Calculated properties

According to HSE06 ΔSCF on r2SCAN+rVV10 geometries, a surface Hf atom (bonded to 4 F and 4 O; 2.2 Å below the adsorbate-free surface's top heavy atom) beside intact adsorbed XeF2 on fluorinated monoclinic HfO2(-111) with a surface F density of 18.3 × 10¹⁴ cm⁻² (coverage 0.76 per nm²) (remark: its lab check passed, but had no case like this; the surface is metastable, as it has a lower form; a bond of the surface opens; less sure for a transition metal in a compound) has a Hf 4f7/2 binding energy shift relative to the substrate peak of 1.00 eV.